Simulation summary

* TiIrPtNi (Pmmm): DFT (r2SCAN) (remark: doubtful: the cells may be in different spin or electronic states, so their differences needn't come from the stated change) density of states within about 0.2 eV of the Fermi level 0.759 states/eV per atom, mean Fermi velocity 2.837 10⁵ m/s
* Zr2PdAl3 (R-3m): GAM density of states within about 0.2 eV of the Fermi level 1.022 states/eV per atom
* PdCu (C2/m), lattice fixed to that of PdAu: hybrid DFT (HSE06) density of states within about 0.2 eV of the Fermi level 0.250 states/eV per atom, mean Fermi velocity 8.456 10⁵ m/s
* TiNi2Pb (Fm-3m), lattice fixed to that of TiNi2Sn: DFT-PBEsol density of states within about 0.2 eV of the Fermi level 0.612 states/eV per atom, mean Fermi velocity 3.264 10⁵ m/s, largest spin moment on one atom 0.000 μB
* Zr2CrFe3 (R-3m): DFT-PBEsol (remark: not the ground state) density of states within about 0.2 eV of the Fermi level 1.166 states/eV per atom, spin polarisation near the Fermi level -20.82 %, shear modulus (Hill average) 62.47 GPa, Young's modulus (Hill average) 169.1 GPa, elastic constant C11 314.4 GPa, elastic constant C12 144.0 GPa
* Ga3BNSb3 (Cm): hybrid DFT (HSE06) density of states within about 0.2 eV of the Fermi level 0.161 states/eV per atom
* BaNiSn3 (I4mm): SG4 density of states within about 0.2 eV of the Fermi level 0.358 states/eV per atom
* CaLa2Te3 (P-3m1), shear strain of +3.6% between the [0001] and [1-100] directions: r²SCAN+SOC density of states within about 0.2 eV of the Fermi level 0.448 states/eV per atom, energy relative to the unstrained cell 5.706 meV/atom, shear stress 1.519 GPa
* NbW4Mo (C2/m): HISS density of states within about 0.2 eV of the Fermi level 0.273 states/eV per atom
* Y3O (R-3c): r²SCAN+SOC density of states within about 0.2 eV of the Fermi level 0.971 states/eV per atom
* CaZnGe (P63mc), at 0.5 GPa: DFT-PBEsol density of states within about 0.2 eV of the Fermi level 0.096 states/eV per atom
* PdNiAuIn (Pmmm), -3% biaxial strain in the (001) plane, other dimensions held: rev-vdW-DF2 density of states within about 0.2 eV of the Fermi level 0.260 states/eV per atom, energy relative to the unstrained cell 33.57 meV/atom, mean in-plane stress, positive in tension -12.28 GPa
* Ag4SnBi (F-43m): WC density of states within about 0.2 eV of the Fermi level 0.378 states/eV per atom
* BaAu2AgZn2 (P-3m1): hybrid DFT (HSE06) density of states within about 0.2 eV of the Fermi level 0.321 states/eV per atom
* MgYPt2Al2 (P-3m1): DFT (LDA) density of states within about 0.2 eV of the Fermi level 0.481 states/eV per atom
* NbZn2Ga (P4/mmm), uniaxial strain ε = -0.75% along [100]: DFT (LDA) density of states within about 0.2 eV of the Fermi level 0.218 states/eV per atom, mean Fermi velocity 7.333 10⁵ m/s